* MoSeTe (P63mc), sheet, 1 layer: CHGNet 0.3.0+D3(BJ) (machine-learned potential) cleavage energy Ecl 0.62 J m-2
* Te₂Se (R3m), two-dimensional structure, 4 ML: vdW-DF-C09 cleavage energy Ecl 0.52 J m-2
* ordered InSe₀.₅S₀.₅ (P6₃mc), two-dimensional structure, 1 ML: rVV10 cleavage energy Ecl 0.32 J m-2